DFT results

optB88-vdW//rev-vdW-DF2 gives the reaction Ru(cymene)(chd)* → Ru(chd)* + cymene* on Ru(10-15) precovered with 5.9 CO per nm² (1.69 nm² cell, chd: 1,3-cyclohexadiene, cymene: p-cymene) (remark: the same calculation in rev-vdW-DF2 missed its lab check on clean surfaces' barriers; the barrier may be too high, as the path starts above the reactants' lowest state; the clean surface was searched harder than the layer; only an estimate, as no saddle converged) a change in transition-state energy from the clean surface, with both energies relative to the gas of 2.10 eV.